DFT results

Task: estimate the r²SCAN result for Y2CoNi3Ge4 in P-4m2.
Answer: ΔHf -0.68 eV/atom